DFT results

Formula & Space group & System & Functional & Surface energy [J/m²] \\
\hline
Al$_{2}$NiNb & P4/mmm, tetragonal & (110) face, film 6.0 angstroms in thickness & DFT (PBEsol) & 2.0 \\